La4Br5Cl (C2/m), point defect V_Br^{×} (site 2 of 3), 30-site supercell, all Δμ = 0 relative to the elemental phases by LDA (remark: doubtful: it includes the strain energy of another functional's geometry) → formation energy 4.52 eV
LiYB4H16 (P-42m), neutral H vacancy (site 2 of 3), 44-atom cell, from the pure elements by HSE06+D3(BJ) (remark: doubtful: it includes the strain energy of another functional's geometry) → formation energy 1.94 eV